Crystal, Symmetry, System, Method, Remark, Result
anatase-type TiO2–SnO2 superlattice with (100) stacking, -, "2 and 1 cation planes in turn, stress-free, space group Imma, the ideal anatase cell's axes", r²SCAN+rVV10, this method missed its lab check, soft phonon frequency for polarization along a 160 cm^-1; frequency of the soft mode polarized along b 82 cm^-1; ω_soft (E ∥ c) 313 cm^-1; fractional soft-mode contribution to ε_ion along a 0.20; soft-mode fraction of the ionic dielectric constant along b 0.16; soft-mode share of the c-axis lattice permittivity 0.51
amorphous In-Ga oxide (In:Ga = 1:5), -, "Ga atom (bonded to 4 O; 2.42 Å from the defect) at interstitial H (charge +1; as a hydroxyl; nearest metals Ga at 2.4 Å, Ga at 2.5 Å, Ga at 2.6 Å, In at 2.8 Å and Ga at 2.8 Å)", r²SCAN, such values missed their lab check; a learned potential made the glass, ⁷¹Ga C_Q 17.7 MHz; ηQ 0.43
BAs, F-43m, "relaxed [100] tensile loading at a fixed hydrostatic pressure of −2 GPa, stress and strain measured from equilibrium at that pressure", RPBE, -, "σ_true (tension, ε = 30%) 42.4 GPa; σ_true (tension, ε = 32.5%) 42.3 GPa; σ_true (tension, ε = 35%) 41.8 GPa; σ_true (tension, ε = 37.5%) 40.9 GPa"
clean Ir(111), -, "gain peak (mostly the antisymmetric deformation of CH3 bonded to N; the higher in wavenumber of 2 such) in the infrared difference spectrum (after less before, reacting groups only, field normal to the surface, 20 cm-1 line width) of the step Hf(NMe2)4 → Hf(NMe2)3* + NMe2*, slab model with a cell area of 1.0 nm²", r²SCAN+rVV10, such values missed their lab check in r2SCAN+rVV10; the product may have lower forms, ω_harm 1484 cm^-1
InGaZnO4, P2/m, "lithium–lithium defect pair (LiZn–LiZn), Ga and Zn ordered in rows, charge -1, spin 1/2, about Cs symmetry, nucleus: Li with 4 O at 1.95 to 2.01 Å, part of the defect, 2.01 Å from the atom with the most spin, mean of 2 alike", HSE06, -, ⁷Li A-tensor eigenvalue with the smallest absolute value 2.29 MHz; intermediate-magnitude principal component of the ⁷Li HFC tensor -5.41 MHz; ⁷Li A-tensor eigenvalue with the largest absolute value -6.29 MHz
diamond cubic Si, Fd-3m, "S on Si's site next to S on Si's site, net spin 1 μB at charge +1 and 0 μB at charge 0", DD-r²SCAN, depends on the cell's size, ΔQ (+1/0) 0.43 amu^½ Å; maximum atomic displacement between charge states +1 and 0 0.02 angstrom
(101)-oriented α-cristobalite SiO2 with 4.9 single surface silanol groups per square nanometer, -, "etch step (*CH2)2(*O)SiF + HF(g) + H2O(g) → (*CH2)2SiF2 + *OH + H2O(g) (HF breaking the Si-O back bond, with H2O as the proton's relay; CH2 in place of two of the site's O neighbours), lateral cell size: 1.63 nm²", RPBE//r²SCAN+rVV10, not checked against measurements, E(slab with both reactants co-adsorbed) − E(slab) − ΣE(isolated molecules) -0.80 eV; ΔE_rxn with reactants and products at infinite separation 0.23 eV; ΔE on going from isolated reactants to isolated products at the preferred site among those tested 0.22 eV; ΔE_rxn from isolated reactants to adsorbed products (before desorption) -0.06 eV
amorphous indium zinc oxide with an atomic In:Zn ratio of 5:1, -, "In atom (with a share of the trapped electrons; neighbours O at 2.12, 2.13, 2.23 and 2.34 Å; nearest metal In at 2.90 Å; 1.53 Å from the defect) at an O vacancy (charge 0; the missing O was bonded to 3 In; nearest metals In at 1.5 Å, In at 1.9 Å, In at 2.7 Å, In at 2.8 Å and Zn at 2.9 Å)", r²SCAN ΔSCF, not checked against measurements; a learned potential made the glass, In 3d XPS binding energy shift vs. the mean over In atoms in the defect-free film 0.18 eV
amorphous indium gallium oxide with an atomic In:Ga ratio of 2:1, -, "O atom (bonded to 2 In and 1 Ga; 3.19 Å from the defect) at an O vacancy (charge 0; the missing O was bonded to 1 In and 2 Ga; nearest metals In at 1.8 Å, Ga at 1.8 Å, Ga at 2.7 Å, Ga at 3.0 Å and In at 3.6 Å)", r²SCAN, not checked against measurements; a learned potential made the glass; the structure isn't a minimum in HSE06; it may ionize in a larger cell; with the core hole its sign may differ, initial-state O 1s binding energy relative to the average for oxygen in the defect-free film -0.49 eV; change in the atom's initial-state O 1s binding energy on introducing the defect 0.07 eV
metathesis reaction SiH3F + BH3 → SiH4 + BH2F in the gas phase, -, -, r²SCAN-D4//ωB97X-D3(BJ), not checked against measurements, enthalpy of reaction at 298 K -28.3 kJ/mol
ZrF4(100) in the β phase, -, "ligand transfer F* + CH3COOH → CH3COO* + HF, which hands CH3COO to a top Zr atom (originally bonded to 6 F), in-plane supercell area: 1.54 nm2", rev-vdW-DF2//r²SCAN+rVV10, r2SCAN+rVV10 missed its lab check on barriers; a lower path may exist; the product has a lower form, "overall activation energy with desorption included, taken as the largest climb from any state to a later one 1.86 eV"
Cu2O(111) (clean surface), -, "Si atom (bonded to 3 C and Cl) of intact adsorbed SiMe3Cl, surface concentration Γ = 0.81 nm⁻²", HSE06 ΔSCF on r²SCAN+rVV10 geometries, "not checked against measurements; another termination may be more stable; the surface is metastable, as it has a lower form; includes a rearrangement of the slab; at best metastable, as a reacted form is lower; less sure, as electrons probably drifted into a level that the hole pulls down", Si 2p3/2 BE shift referenced to Si attached to 3 C and one Cl in chlorotrimethylsilane vapor 0.12 eV
Pca2₁ ZrO2 with Ba on 3.12% and Mo on 3.12% of the cation sites, -, "stress-free, single Zr30BaMoO64 special quasirandom structure, lowest-barrier path found without constraints for polarization reversal in 32 formula units", r²SCAN, not checked against measurements, polarization reversal barrier 9.7 meV per formula unit
amorphous In-Ga-Zn oxide (In:Ga:Zn = 1:3:6), -, "O atom (bonded to 1 In, 1 Ga and 1 Zn at 1.84 to 2.12 Å) (the lower in coupling of 2 such), defect-free, quenched sample 5", HSE06 on r²SCAN geometries, such values missed their lab check; a learned potential made the glass, ¹⁷O QCC (C_Q) 5.14 MHz
orthorhombic PbZrO3, -, boron-for-zirconium substitution (BZr), HSE06, an unsure finite-size correction; the host's gap is unsure; not checked against measurements, (−/5−) transition level above the valence band 3.56 eV; (−/5−) transition level below the conduction band 0.36 eV
2H-WS2 (P63/mmc) with F on 1% of the S sites (3.7×10²⁰ cm⁻³), -, "bulk layered crystal, periodic array of neutral dopants, at the undoped r2SCAN+rVV10 lattice, site symmetry m, no spin-orbit coupling", LAK on r²SCAN+rVV10 geometries, "not checked against measurements; another form is close in energy, and other methods may prefer it", F character at the bottom of the conduction band 1.5 %; spin splitting at the bottom of the conduction band (E_minority − E_majority) -0.026 eV